{"formula": "Mg2Sc7InTiTe14Se2", "sg": "R3m", "xc": "r²SCAN+rVV10", "total magnetic moment per atom [μB/atom]": 0.00}
{"formula": "Mg3ScHf8Ti4N16", "sg": "I4/mmm", "xc": "DFT (r2SCAN)", "E_form [eV atom⁻¹]": -1.84}
{"formula": "KBa5Po(BO3)3", "sg": "P6_3mc", "xc": "hybrid DFT (HSE06)", "computed band gap [eV]": 3.32}
{"formula": "ZnGe2I6", "sg": "Fdd2", "case": "Te on I's site", "xc": "r²SCAN+rVV10, against HSE06's band edges", "dopant acceptor ionization energy EA − EV [eV]": 0.74, "depth of the deepest CTL from the closest band edge [eV]": 0.74}
{"formula": "HfSn2O4", "sg": "P4_2/mbc", "xc": "DFT (r2SCAN)", "E_form [eV atom⁻¹]": -2.37}
{"formula": "inverse spinel MgIn2O4", "sg": "Imma", "xc": "hybrid DFT (HSE06)", "computed band gap [eV]": 2.97}
{"formula": "Pb2PtSn3O12", "sg": "P2/c", "xc": "r²SCAN+rVV10", "total magnetic moment per atom [μB/atom]": 0.00}
{"formula": "BiCmV6O18", "sg": "P1", "xc": "hybrid DFT (HSE06)", "computed band gap [eV]": 4.00}